[PBEsol] Mo2NbS8W (space group Pmm2), neutral sulfur vacancy (site 4 of 4), 24-atom cell: density of states within about 0.4 eV of the Fermi level = 0.236 states/eV per atom